DFT results

IrPTe in P213 / r2SCAN / formation enthalpy: -0.58 eV per atom
Sr4MgIn3 in R-3m / PBEsol+D3(BJ) (remark: doubtful: it includes the strain energy of another functional's geometry) / formation enthalpy: -0.37 eV per atom
GeBiSbTe4 in C2/m, ultrathin sheet, 1 monolayer / rev-vdW-DF2 / formation enthalpy: -0.10 eV per atom
Sc3Ir2Zn intermetallic in P4/mmm / SG4 (remark: doubtful: it includes the strain energy of another functional's geometry) / formation enthalpy: -0.79 eV per atom
Hf2Ta3Si4 in P21/c / PBEsol / formation enthalpy: -0.83 eV per atom
AgAuIn2Te8 in P-1 / MACE-MPA-0 (machine-learned potential) / formation enthalpy: -0.13 eV per atom
HgZn2SSe2 in I-4m2 / HSE06 / formation enthalpy: -0.68 eV per atom
Ti3Mo2Co intermetallic in P4/mmm / MACE-MPA-0 (machine-learned potential) / formation enthalpy: -0.19 eV per atom